DFT results

argutite (GeO2), vanadium at the germanium position, charge 0, spin 1/2, about D2h symmetry, nucleus: V with 6 O at 1.91 to 1.92 Å, part of the defect and with the most spin | DD-PBE0 on HSE06 geometries (remark: not checked against measurements) | CQ(⁵¹V) -10.9 MHz
4H-SiC, defect pair of chlorine at the carbon position and vanadium at the silicon position, 4H polytype, charge +2, spin 1, on the quasi-cubic site of C and the quasi-cubic site of Si, about C3v symmetry, nucleus: V with 4 C at 1.98 to 2.41 Å and 1 Cl at 2.35 Å, part of the defect and with the most spin | PBEsol on HSE06 geometries (remark: not checked against measurements) | CQ(⁵¹V) -5.82 MHz